Simulation summary

| Formula | Symmetry | Case | Theory | Remark | Result |
|---|---|---|---|---|---|
| Ge–H bond scission by HF(aq) in the Ge(SiH₃)(OH)₂–H cluster model of SiGe | - | direct reaction in 1 M etchant without forming an adduct, 3 extra explicit solvent waters | LC-ωPBE-D3(BJ)/SMD//B3LYP-D4 | this method missed its lab check | ΔG of the reactant complex vs. separated reactants (25 °C) 18.1 kJ mol⁻¹; activation free energy ΔG‡ for Ge–H scission with Ge–F bond formation and H transfer at 25 °C (referenced to infinitely separated reactants) 121.1 kJ mol⁻¹; free energy of the product complex with respect to the isolated reactants at 25 °C -8.5 kJ mol⁻¹ |
| monoclinic gallium(III) oxide | - | C_O, most favourable atomic arrangement for each defect charge | HSE06 | not checked against measurements | shift of the defect formation energy on -1.5% hydrostatic volume change, q = +4, Fermi level pinned at the valence band maximum 179 meV; shift of the defect formation energy on +1.5% hydrostatic volume change, q = +4, Fermi level pinned at the valence band maximum -192 meV; formation enthalpy change of the defect in charge state +4 with -2% equibiaxial strain in the (001) plane, Fermi energy at the valence-band edge 267 meV; formation enthalpy change of the defect in charge state +4 with +2% equibiaxial strain in the (001) plane, Fermi energy at the valence-band edge 41 meV; ΔE^f (q = +4, E_F = E_v, σ ∥ [100], ε = -1%) 46 meV; ΔE^f (q = +4, E_F = E_v, σ ∥ [100], ε = +1%) -48 meV |
| a-HfO₂ terminated by OH at an areal density of 6.7 nm⁻² | - | band of the O-H stretch of hydrogen-bonded OH bonded to two Hf (the higher in wavenumber of 2 such; one mode per cell), slab model with a cell area of 1.2 nm² | rev-vdW-DF2 | such values missed their lab check in r2SCAN+rVV10; one small patch, and a learned potential made the glass | harmonic frequency 3332 cm-1 |
| hydrogen transfer from adsorbed SiH₂ to the Si-terminated HfSi(210) surface (b < c < a setting) to form adsorbed SiH | - | - | RPBE//rev-vdW-DF2 | - | reaction barrier measured from the adsorbed reactant 0.58 eV |
| a-SiO₂ with an OH site density of 4.1 sites/nm² | - | (tert-butyl)phosphine adsorbed, 1.45 nm² periodic slab model | transition-state theory on r2SCAN+rVV10 | not checked against measurements; one patch of a glass that a learned potential made; the slab has a lower form | Arrhenius parameter E_a of molecular desorption at 250 °C 0.73 eV; base-10 logarithm of the Arrhenius A factor for non-dissociative desorption in s⁻¹ at 250 °C 16.7; common logarithm of k_des in s⁻¹ for the molecularly adsorbed species leaving intact at 150 °C 8.0; common logarithm of k_des in s⁻¹ for the molecularly adsorbed species leaving intact at 250 °C 9.7; common logarithm of k_des in s⁻¹ for the molecularly adsorbed species leaving intact at 350 °C 10.8; common logarithm of k_des in s⁻¹ for the molecularly adsorbed species leaving intact at 450 °C 11.6 |
| otherwise H-terminated GaN(0001) | - | reaction NH2* + H* → NH3(g) (recombinative desorption) at two neighbouring top atoms (Al-NH2 and Ga-H), θ(H) = 3/4, in-plane cell area 1.05 nm² | transition-state theory on rev-vdW-DF2//r2SCAN+rVV10 | r2SCAN+rVV10 missed its lab check on barriers; the products lie above the transition state | log10 of the rate constant in s⁻¹ at 700 °C 6.5; log10 of the rate constant in s⁻¹ at 900 °C 7.6; log10 of the rate constant in s⁻¹ at 1100 °C 8.3 |
| low-density amorphous InGaZnO₄ (4.75 g/cm³) | - | In atom (with a share of the trapped electrons; neighbours O at 2.14, 2.17, 2.19 and 2.54 Å; nearest metal Ga at 2.62 Å; 1.91 Å from the defect) at an O vacancy (charge 0; the missing O was bonded to 2 In and 1 Ga; nearest metals Ga at 1.9 Å, In at 1.9 Å, In at 2.4 Å, Zn at 3.3 Å and Zn at 3.4 Å) | HSE06 on r2SCAN geometries | such values missed their lab check, which had only other elements; a learned potential made the glass; the structure isn't a minimum in HSE06; the sign means little, as η is near 1 | nuclear quadrupole interaction constant C_Q(¹¹⁵In) -250 MHz; asymmetry parameter η of the electric field gradient tensor 1 |
| gas-phase reaction Ba(OH)2 → Ba(OH) + OH | - | - | PBE0-D3(BJ) | - | initial-state Ba-O bond length for the ligand that is lost 2.255 Å; sum of Wiberg-Mayer bond orders to the leaving ligand 0.34; k_rel (relaxed force constant) of the bond undergoing dissociation 178 N/m; Bader fragment charge of the leaving ligand before dissociation -0.81 e; D_e (frozen fragment geometries) 434 kJ mol⁻¹ |
| adsorbed layer of N atoms on Hf/N-terminated HfN(100) | - | periodic surface cell of 1.03 square nanometres | optB88-vdW//rev-vdW-DF2 | not checked against measurements; the surface itself rearranges; the program warned about an electronic state; may be far too high, as forms that rebuild the surface were set aside | mean energy of formation per adsorbate from N₂(g) at 5.8 per nm² 0.32 eV; mean energy of formation per adsorbate from N₂(g) at 7.8 per nm² 0.39 eV; mean energy of formation per adsorbate from N₂(g) at 9.7 per nm² 0.42 eV |
| cubic CuBe | No. 221 | (110)-oriented single crystal, current direction [001], completely diffuse boundary scattering at the surfaces | r2SCAN + a Boltzmann size-effect model | not checked against measurements; its bulk resistivity comes from a calculation that missed its lab check | ρ_film (5 nm, 295 K) 7.55 μΩ-cm; ρ_film (10 nm, 295 K) 5.96 μΩ-cm; ρ_film (20 nm, 295 K) 4.99 μΩ-cm |
| clean Mo(110) | - | reaction Mo(CO)6 → Mo(CO)5* + CO* at a full inhibitor layer of hexanethiol (bound by HexSH → C6H13* + S* + ½ H2; 2.6 per nm²), A = 1.54 nm², P = 10 Pa | transition-state theory on optB88-vdW//r2SCAN+rVV10 | not checked against measurements; from a constrained structure, not a true saddle; other bonds change too; the inhibitors move aside, over an unknown barrier; the product can fall back, so it assumes a further step that takes 1 s; the top may be a constrained point on the way into the layer; with estimated vibrations | log10 of the net rate per site in s⁻¹ at 150 °C, for this reaction in the absence of competing ones -3.9; log10 of the net rate per site in s⁻¹ at 250 °C, for this reaction in the absence of competing ones -6.0; log10 of the net rate per site in s⁻¹ at 350 °C, for this reaction in the absence of competing ones -7.4 |
| fully strained (unrelaxed in-plane) epitaxial V layer on Pd(110) | - | 2 monolayers | r2SCAN+rVV10 | the slab's magnetism may be an artefact | work function 3.90 eV; shortest adlayer–Pd(substrate) interatomic distance, first adlayer 2.60 Å; net Bader charge per atom of the first layer 0.59 e; magnitude of the topmost atomic layer's Hirshfeld magnetic moment per atom (spin only) 2.48 Bohr magnetons; d-band center of the top layer relative to the Fermi level 0.91 eV |
| Ni adatom on a freestanding h-BN monolayer | - | - | HSE06 | such values missed their lab check | (1+/0) defect level above the top of the valence band 1.72 eV; absolute (+1/0) transition level (vacuum level = 0) -4.85 eV; (0/1−) defect level above the top of the valence band 4.77 eV; absolute (0/-1) transition level (vacuum level = 0) -1.80 eV |
| hydrogen-covered 4H-SiC(0001) | - | reaction Al(CH3)3(g) + H* → Al(CH3)2* + CH4(g) (exchange with a surface group; the two bonds swap partners) at a surface Si atom, 0.98 nm² simulation cell | ωB97M-V//r2SCAN+rVV10 | not checked against measurements | E_a (relative to the adsorbed state) 1.89 eV; saddle-point energy relative to the separated reactants 1.43 eV; activation energy of the reverse reaction starting from the adsorbed products 1.89 eV; effective energy barrier including the desorption step (largest climb from any state to any later state) 1.89 eV |
| amorphous 2:1:1 indium-gallium-zinc oxide | - | Zn atom (bonded to 4 O; 3.11 Å from the defect) at interstitial H (charge +1; as a hydroxyl; nearest metals Zn at 2.3 Å, Zn at 2.3 Å, In at 2.6 Å, Ga at 2.8 Å and In at 3.0 Å) | LAK on r2SCAN geometries | such values missed their lab check; a learned potential made the glass | ⁶⁷Zn quadrupolar coupling constant C_Q 9.2 MHz |
| clean RuAl(110) slab | - | surface Ru atom (bonded to 6 Al and 4 Ru, and to C of the adsorbate; 0.1 Å above the adsorbate-free surface's top heavy atom; one of 2 alike) beside intact adsorbed CH2, adsorbed at a surface density of 1.00 × 10¹⁴ per cm² | PBEsol ΔSCF on r2SCAN+rVV10 geometries | its lab check passed, but had no case like this; its calibration, in a metal, may not carry over | Ru 3d5/2 BE (vs. E_F, one-point calibration to experiment) 278.95 eV |
| amorphous 1:3:6 indium-gallium-zinc oxide | - | O atom (bonded to 1 Ga and 3 Zn; 3.95 Å from the defect) at interstitial H (charge +1; as a hydroxyl; nearest metals Zn at 2.4 Å, Zn at 2.5 Å, Zn at 2.7 Å, Ga at 2.9 Å and In at 2.9 Å) | LAK on r2SCAN geometries | such values missed their lab check; a learned potential made the glass | ¹⁷O quadrupole coupling C_Q (eQV_zz/h) 3.09 MHz |
| gas-phase reaction BH2(SiH3) → BH(SiH3) + H | - | - | a collision-limit estimate on r2SCAN-D4//PBE0-D3(BJ) | not checked against measurements | log10 of the upper limit to the high-pressure-limit rate constant (s⁻¹) at 200 °C -27.9; log10 of the upper limit to the high-pressure-limit rate constant (s⁻¹) at 300 °C -20.1; log10 of the upper limit to the high-pressure-limit rate constant (s⁻¹) at 400 °C -14.6 |
| Pca2_1 Hf₀.₅Zr₀.₅O₂ (100) slab in vacuum (6 cation layers) | - | polar axis along c, alternating Hf and Zr planes, 4 H₂O adsorbed per 26 Å² surface cell on each side | LDA on r2SCAN+rVV10 geometries | not checked against measurements | total energy referenced to the bulk monoclinic (P21/c) crystal and isolated H₂O molecules at T = 0 K -424.6 meV per cation; ΔE_bulk of the parent phase relative to the m-phase (P21/c) 43.3 meV per cation |
| the asymmetric 78.6° tilt grain boundary about [110], (0 0 1)/(-7 7 2) in fcc Cu | - | - | LAK + Landauer transport | the same calculation in r2SCAN missed its lab check; a lower structure may exist; may depend on the cell's size | area-specific resistance 0.157 fΩ m²; mean electron reflectance with the (0 0 1) grain as the incident side 13.2 %; mean electron reflectance with the (7̄ 7 2) grain as the incident side 16.9 %; conductance per area from the Landauer formula 0.9598 ×10¹⁵ S/m² |
| wurtzite zinc oxide | - | N_O, charge +1, spin 1, about C1 symmetry, nucleus: N with 4 Zn at 2.01 to 2.25 Å, part of the defect and with the most spin | HSE06 | this charge is never the stable one | p-orbital spin population in the atom's PAW sphere 0.950 electrons |
| amorphous gallium zinc oxide with an atomic Ga:Zn ratio of 2:1 | - | Ga atom (bonded to 4 O; 3.53 Å from the defect) at an O vacancy holding one H (charge +1; as H on metal; the missing O was bonded to 3 Ga; nearest metals Ga at 1.8 Å, Ga at 2.0 Å, Ga at 2.3 Å, Zn at 3.2 Å and Ga at 3.3 Å) | r²SCAN | such values missed their lab check; a learned potential made the glass | ⁷¹Ga quadrupole coupling C_Q (eQV_zz/h) 22.9 MHz; asymmetry parameter η of the electric field gradient tensor 0.83 |
| Sc-substituted polar orthorhombic Hf₀.₅Zr₀.₅O₂ with Sc on 12.5% of cation sites and 3.12% of the O sites vacant to compensate it | - | (111) thin film under +2% biaxial strain, one quasirandom Hf₁₄Zr₁₄Sc₄O₆₂ supercell | r²SCAN | not checked against measurements; the polar phase is strongly distorted | a-axis length 5.277 Å; b lattice parameter 5.096 Å; c 5.125 Å |
| Co(CH3N(CH2)CH2CH2N(CH3)CH3) adsorbed on Co/Si-terminated CoSi(100) | - | - | RPBE//rev-vdW-DF2 | the same calculation in rev-vdW-DF2 missed its lab check | formation energy taking Co(s), CH₄(g), NH₃(g) and H₂(g) as the reference states 7.60 eV |
| an extra Co atom in amorphous InGaZnO4 | - | Fermi level at mid-gap | PBEsol on r2SCAN geometries | not checked against measurements; a learned potential made the glass | most stable charge state 3 e |
| amorphous indium zinc oxide with an atomic In:Zn ratio of 1:3 | - | O atom (bonded to 1 In and 3 Zn; 3.91 Å from the defect) at interstitial H (charge -1; as H on metal; nearest metals Zn at 1.8 Å, Zn at 1.9 Å, In at 2.1 Å, Zn at 2.9 Å and Zn at 3.0 Å) | LAK on r2SCAN geometries | such values missed their lab check; a learned potential made the glass; usually not the lowest form at this charge | ¹⁷O quadrupole coupling C_Q (eQV_zz/h) 3.28 MHz |
| regular Zn-O bond near the a-HfO₂/a-In₃GaZn₂O₈ interface | - | 0.9 Å into the amorphous HfO2 from interface 1, total charge 0, reaction: Zn-O + H2 → Zn-H + H-O | r2SCAN+rVV10 | one path at one site in one model; the bonds that change differ from those named; not checked against measurements | E_IS relative to neutral site + H₂(g) 0.18 eV; apparent activation energy relative to the separated neutral site and gas-phase H₂ 1.23 eV; energy of the final state with respect to the neutral site plus free H₂ 0.38 eV |
| wurtzite-structure AlN containing 8.33 at.% calcium and 4.17 at.% tantalum relative to total cations | - | zero external stress, single Al₄₂Ca₄Ta₂N₄₈ SQS cell, lowest-lying free (unconstrained) switching path found, 48-f.u. cell | HSE06 on r2SCAN+rVV10 geometries | - | calculated E_gap (at the transition state) 3.3 eV |
| a-Al₂O₃ with an OH site density of 7.2 sites/nm² | - | reaction [C2H3O2]* + Mo(PhEt)2 → [C2H3O2]Mo(PhEt)* + PhEt (Mo(PhEt)2 = bis(ethylbenzene)molybdenum) at a full inhibitor layer of acetic acid (bound by AcOH + OH* → C2H3O2* + H2O; 5.4 per nm²), less one molecule per cell,, A = 1.11 nm², P = 10 Pa | transition-state theory on HSE06-D3(BJ)//r2SCAN+rVV10 | not checked against measurements; a higher saddle may lie on the way; an unconfirmed saddle; one patch of a glass that a learned potential made; the reference layer relaxed to a lower form; the slab has a lower form; with estimated vibrations | Arrhenius activation energy of the reaction from the adsorbed state at 250 °C 1.63 eV; base-10 logarithm of the unimolecular rate constant from the adsorbed state in s⁻¹ at 250 °C -2.4; log10 of the reaction probability per impingement at T = 250 °C -15.3 |
| amorphous gallium zinc oxide with an atomic Ga:Zn ratio of 1:2 | - | H atom (neighbours Zn at 1.62 Å (which has 3 O), Zn at 1.89 Å (3 O), Zn at 2.24 Å (4 O); nearest O at 2.62 and 2.66 Å) at an O vacancy holding one H (charge 0; as H on metal; the missing O was bonded to 1 Ga and 3 Zn; nearest metals Zn at 1.7 Å, Zn at 1.9 Å, Zn at 2.3 Å, Ga at 2.7 Å and Zn at 3.3 Å) | HSE06 on r2SCAN geometries | a learned potential made the glass; this form is never the stable one in HSE06 | N_s↑ − N_s↓ in the atom's PAW sphere 0.005 electrons |
| gas-phase dissociative electron attachment e⁻ + TiCp(NMe2) → TiCp + NMe2⁻ | - | - | B2GP-PLYP-D3(BJ)//ωB97X-D3(BJ) | not checked against measurements; a ground state's spin is unsure | minimum energy thermochemically required for the reaction at 0 K 3.24 eV |
| substitutional Cu on the Ru site in amorphous Ru₅₀Ta₅₀ | - | sample mean, one value per site | RPBE on r2SCAN geometries | not checked against measurements; a learned potential made the glass; only 2 sites gave a value; sites were chosen for an easy hop of the host's atom | binding energy of the solute–V_Ru pair at neighbouring sites (positive = bound) -0.12 eV; energy barrier for hopping into an adjacent Ru vacancy 0.53 eV |